Computed values

AM05 predicts that C substituting for N (site 3 of 3) in In2Al3N5 (I-4m2) (1 in 25) has a total spin moment per cell of 1.002 μB and a largest local magnetic moment (spin contribution) of 0.250 μB.
r2SCAN gives neutral Vac$_\text{Al}$ (4-fold site) in triclinic Ga$_{5}$Al$_{2}$N$_{5}$P$_{2}$ (P1, #1) (28 atoms/cell) (remark: doubtful: the moment doesn't fit the electron count, so bands are partly filled on this k-mesh) a total spin moment per cell of 0.502 μB and a largest local magnetic moment (spin contribution) of 0.162 μB.
PBEsol predicts that neutral Vac$_\text{Cd}$ (site 2 of 3) in monoclinic Cd$_{5}$Zn$_{3}$S$_{7}$Te (Cm, #8) (32 atoms/cell) (remark: doubtful) has a total spin moment per cell of 0.295 μB and a largest local magnetic moment (spin contribution) of 0.096 μB.
PBEsol gives Bi$_\text{Co}$ in L10 CoPt (P4/mmm, #123) (on 1 of 16 sublattice sites) (remark: doubtful) a total spin moment per cell of 33.56 μB.
r2SCAN+D3(BJ)-ATM gives Cl substituting for O (site 3 of 4) in AsNbO4 (Pc) (1 in 16) a total spin moment per cell of 1 μB and a largest local magnetic moment (spin contribution) of 0.446 μB.
r2SCAN gives neutral Vac$_\text{Ga}$ (site 1 of 2) in rhombohedral In$_{2}$GaP$_{3}$ (R3, #146) (24 atoms/cell) (remark: doubtful: the moment doesn't fit the electron count, so bands are partly filled on this k-mesh) a total spin moment per cell of 1.52 μB and a largest local magnetic moment (spin contribution) of 0.252 μB.
TASK gives neutral Au$_\text{Se}$ in tetragonal AuGaSe$_{2}$ (P4$_{2}$/m, #84) (32 atoms/cell) a total spin moment per cell of 1 μB and a largest local magnetic moment (spin contribution) of 0.119 μB.
WC gives a neutral Cu interstitial in FeTeO3F (P21/c) (48-atom cell) (remark: not the ground state) a total spin moment per cell of 39 μB and a largest local magnetic moment (spin contribution) of 3.916 μB.
LDA predicts that Fe substituting for Zn in Cu2ZnSiSe4 (Pmn21) (1 in 4) has a total spin moment per cell of 4 μB and a largest local magnetic moment (spin contribution) of 3.015 μB.
r2SCAN+rVV10 predicts that neutral Vac$_\text{N}$ (site 2 of 2) in triclinic MoNCl$_{3}$ (P$\bar{1}$, #2) (40 atoms/cell) has a total spin moment per cell of 3 μB.
r2SCAN+D3(BJ) gives Cl$_\text{Se}$ (site 4 of 5) in trigonal Ga$_{7}$AlTe$_{3}$Se$_{5}$ (P3m1, #156) (doped with 6.67% chlorine) (remark: doubtful) a total spin moment per cell of 0.276 μB and a largest local magnetic moment (spin contribution) of 0.024 μB.
PBEsol predicts that F$_\text{O}$ (4-fold site) in tetragonal KNaGdTaO$_{5}$ (P4/nmm, #129) (on 1 of 20 sublattice sites) (remark: doubtful) has a total spin moment per cell of 27.16 μB and a largest local magnetic moment (spin contribution) of 6.756 μB.
WC predicts that Cd$_\text{Fe}$ in monoclinic MgFe$_{2}$O$_{4}$ (P2/m, #10) (on 1 of 8 sublattice sites) has a total spin moment per cell of 4 μB and a largest local magnetic moment (spin contribution) of 3.603 μB.
r2SCAN+D3(BJ) gives a neutral H interstitial in LiScAs2O7 (C2) (33-atom cell) a total spin moment per cell of 1 μB and a largest local magnetic moment (spin contribution) of 0.161 μB.
AM05 gives neutral Vac$_\text{N}$ in monoclinic Sc$_{3}$Al$_{3}$N$_{2}$O$_{6}$ (C2/m, #12) (28 atoms/cell) (remark: doubtful: the moment doesn't fit the electron count, so bands are partly filled on this k-mesh) a total spin moment per cell of 0.564 μB and a largest local magnetic moment (spin contribution) of 0.094 μB.
LDA predicts that Au$_\text{Ca}$ in lime (CaO) (on 1 of 16 sublattice sites) has a total spin moment per cell of 0.999 μB and a largest local magnetic moment (spin contribution) of 0.398 μB.
r2SCAN+D3(BJ) predicts that the neutral point defect V_N (4-fold site) in Ba1 N2 Ti1 (P4/nmm) (32-atom simulation cell) (remark: doubtful) has a total spin moment per cell of 0.111 μB and a largest local magnetic moment (spin contribution) of 0.011 μB.
HSE06 predicts that In$_\text{Cd}$ (next to 1 S and 3 Se) in rhombohedral MgCd$_{5}$S$_{2}$Se$_{4}$ (R3, #146) (on 1 of 10 sublattice sites) (remark: doubtful) has a total spin moment per cell of 0.500 μB and a largest local magnetic moment (spin contribution) of 0.155 μB.
LDA gives the point defect Ti_Sc in F4 In1 Sc1 (P-1) (1 of 6 replaced) a total spin moment per cell of 1 μB and a largest local magnetic moment (spin contribution) of 0.980 μB.
LDA predicts that O$_\text{Cl}$ in tetragonal Cs$_{2}$SeF$_{4}$Cl$_{2}$ (I4/m, #87) (on 1 of 8 sublattice sites) has a total spin moment per cell of 1 μB and a largest local magnetic moment (spin contribution) of 0.359 μB.
r2SCAN gives P substituting for O (5-fold site) in BaPbO3 (Imma) (1 in 18) a total spin moment per cell of 1 μB and a largest local magnetic moment (spin contribution) of 0.553 μB.
PBEsol gives N$_\text{O}$ (2-fold site) in monoclinic K$_{2}$H$_{6}$CoP$_{2}$O$_{8}$ (C2/m, #12) (on 1 of 16 sublattice sites) a total spin moment per cell of 5 μB and a largest local magnetic moment (spin contribution) of 2.640 μB.
r2SCAN+rVV10 predicts that Ir$_\text{Co}$ in rhombohedral MgLa$_{2}$CoO$_{6}$ (R$\bar{3}$, #148) (on 1 of 4 sublattice sites) has a total spin moment per cell of 4 μB and a largest local magnetic moment (spin contribution) of 1.018 μB.
N12 gives In$_\text{Ti}$ in vacancy-ordered double perovskite Rb$_{2}$TiBr$_{6}$ (on 1 of 4 sublattice sites) (remark: doubtful) a total spin moment per cell of 0.496 μB and a largest local magnetic moment (spin contribution) of 0.038 μB.